Calculated properties

- non-crystalline Al$_{2}$O$_{3}$ with 7.2 surface OH groups per square nanometer, reaction MoCl5 → MoCl4* + Cl* at a full inhibitor layer of 1,3-diisopropylimidazol-2-ylidene (bound by IiPr → IiPr*; 0.9 per nm²), 1.11 nm² surface unit cell, gas-phase pressure of 10 Pa: transition-state theory on r2SCAN+rVV10 (remark: not checked against measurements; a product has no bond to the surface, and might desorb; a surface atom is drawn up, over an unknown barrier; from a constrained structure, not a true saddle; one patch of a glass that a learned potential made; the product can fall back, so it assumes a further step that takes 1 s; the slab has a lower form; with estimated vibrations) log10(net TOF / s⁻¹) at 250 °C, without competing reactions 3.0, log10(net TOF / s⁻¹) at 400 °C, without competing reactions 3.1, log10(net TOF / s⁻¹) at 550 °C, without competing reactions 0.2
- (0001) surface of wurtzite CoO bearing 5.7 bridging OH groups per square nanometre, representing cobalt native oxide, reaction O-H* + HfCl4 → O-HfCl3* + HCl at a full inhibitor layer of butanethiol (bound by BuSH + OH* → C4H9S* + H2O; 5.7 per nm²), less one molecule per cell,, 1.40 nm² surface unit cell, gas-phase pressure of 10 Pa: transition-state theory on rev-vdW-DF2//r2SCAN+rVV10 (remark: not checked against measurements; from a constrained structure, not a true saddle; the top may be a constrained point on the way into the layer; this method nearly closes the oxide's gap; with estimated vibrations) log10(net TOF / s⁻¹) at 150 °C, without competing reactions -6.4, log10(net TOF / s⁻¹) at 250 °C, without competing reactions -5.3, log10(net TOF / s⁻¹) at 350 °C, without competing reactions -4.5
- non-crystalline SiO$_{2}$ with 4.1 surface OH groups per square nanometer, reaction O-[C3H9Si]* + MoCl5 → O-MoCl4* + [C3H9Si]Cl at a full inhibitor layer of (dimethylamino)trimethylsilane (bound by SiMe3(NMe2) + H* → SiC3H9* + C2H7N; 2.8 per nm²), 1.45 nm² surface unit cell, gas-phase pressure of 10 Pa: transition-state theory on rev-vdW-DF2//r2SCAN+rVV10 (remark: not checked against measurements; one patch of a glass that a learned potential made; the slab has a lower form; with estimated vibrations) log10(net TOF / s⁻¹) at 250 °C, without competing reactions -13.1, log10(net TOF / s⁻¹) at 400 °C, without competing reactions -10.3, log10(net TOF / s⁻¹) at 550 °C, without competing reactions -8.5
- a-Si$_{3}$N$_{4}$ surface bearing 4.3 NH$_{2}$ groups and 4.3 NH groups per nm², reaction Mo(CO)6 → MoC6O6(NH2)* (in which the surface's Si-N bond parts, with what it took from the surface in brackets) at a full inhibitor layer of 1,2,4-triazole (bound by triazole + NH2* → C2H2N3* + NH3; 3.4 per nm²), 1.16 nm² surface unit cell, gas-phase pressure of 10 Pa: transition-state theory on HSE06-D3(BJ)//r2SCAN+rVV10 (remark: not checked against measurements; its edge-sharing tetrahedra may be unusually reactive; one patch of a glass that a learned potential made; the slab has a lower form; with estimated vibrations) log10(net TOF / s⁻¹) at 150 °C, without competing reactions -16.7, log10(net TOF / s⁻¹) at 250 °C, without competing reactions -13.6, log10(net TOF / s⁻¹) at 350 °C, without competing reactions -11.5
- clean ruthenium (0001) surface, reaction Ru(tmm)(CO)3 → C7H5O3Ru* + H* (by C-H scission; Ru(tmm)(CO)3 = tricarbonyl(trimethylenemethane)ruthenium) at a full inhibitor layer of ethanol (bound by EtOH → C2H5O* + ½ H2; 5.7 per nm²), less one molecule per cell,, 1.57 nm² surface unit cell, gas-phase pressure of 10 Pa: transition-state theory on optB88-vdW//r2SCAN+rVV10 (remark: not checked against measurements; no path to this product was searched; the inhibitors move aside, over an unknown barrier; with estimated vibrations) log10(net TOF / s⁻¹) at 150 °C, without competing reactions -5.3, log10(net TOF / s⁻¹) at 250 °C, without competing reactions -4.5, log10(net TOF / s⁻¹) at 350 °C, without competing reactions -4.0
- pristine TiN(100), reaction RuO4 → RuO3* + O* at a full inhibitor layer of bis(dimethylamino)dimethylsilane (bound by SiMe2(NMe2)2 → SiC4H12N* + C2H6N*; 1.1 per nm²), less one molecule per cell,, 1.78 nm² surface unit cell, gas-phase pressure of 10 Pa: transition-state theory on r2SCAN+rVV10 (remark: not checked against measurements; from a constrained structure, not a true saddle; its electronic state is in doubt; other bonds change too; with estimated vibrations) log10(net TOF / s⁻¹) at 150 °C, without competing reactions 4.3, log10(net TOF / s⁻¹) at 250 °C, without competing reactions 4.3, log10(net TOF / s⁻¹) at 350 °C, without competing reactions 4.2
- non-crystalline TiO$_{2}$ with 4.1 surface OH groups per square nanometer, reaction Mo(cht)(CO)3 → Mo(cht)(CO)2* + CO (Mo(cht)(CO)3 = tricarbonyl(cycloheptatriene)molybdenum), 1.46 nm² surface unit cell, gas-phase pressure of 10 Pa: transition-state theory on rev-vdW-DF2//r2SCAN+rVV10 (remark: this method missed its lab check on sticking probabilities; one patch of a glass that a learned potential made; with estimated vibrations) log10(net TOF / s⁻¹) at 150 °C, without competing reactions -11.4, log10(net TOF / s⁻¹) at 250 °C, without competing reactions -9.6, log10(net TOF / s⁻¹) at 350 °C, without competing reactions -8.3, log10(net TOF / s⁻¹) at 450 °C, without competing reactions -7.4
- Cu$_{2}$O(100) with 5.6 bridging OH/nm² (model of native copper oxide), reaction O-[C4H12NSi]* + Hf(NMe2)4 → O-Hf(NMe2)3* + [C4H12NSi]NMe2 (Hf(NMe2)4 = tetrakis(dimethylamido)hafnium) at a full inhibitor layer of bis(dimethylamino)dimethylsilane (bound by SiMe2(NMe2)2 + H* → SiC4H12N* + C2H7N; 1.4 per nm²), less one molecule per cell,, 1.43 nm² surface unit cell, gas-phase pressure of 10 Pa: transition-state theory on HSE06-D3(BJ)//r2SCAN+rVV10 (remark: not checked against measurements; with estimated vibrations) log10(net TOF / s⁻¹) at 150 °C, without competing reactions -11.1, log10(net TOF / s⁻¹) at 250 °C, without competing reactions -9.7, log10(net TOF / s⁻¹) at 350 °C, without competing reactions -9.0